{"compound": "Al2Mo2Ti", "system": "(100)-cut slab, slab thickness of about 10 Å, indexed in the ordered cell, Al atoms nearest the surface replaced with Co", "method": "optB88-vdW", "work function [eV]": 3.9}
{"compound": "WCrV2", "space_group": "Imm2", "method": "SevenNet-l3i5 (machine-learned potential)", "E_mix (ref. V3W and Cr3W, both Immm) [meV atom⁻¹]": -25.08}
{"compound": "MgSrGe", "space_group": "Pnma", "system": "(001) surface, 4.2 Å thick", "method": "r²SCAN", "E_vac − E_VBM [eV]": 2.3}
{"compound": "Cu9Zn2Ge", "space_group": "P4/mmm", "system": "neutral Cu vacancy (site 3 of 4), 48-atom cell, from the pure elements", "method": "HSE06", "remark": "doubtful: it includes the strain energy of another functional's geometry", "ΔEf [eV]": 1.0}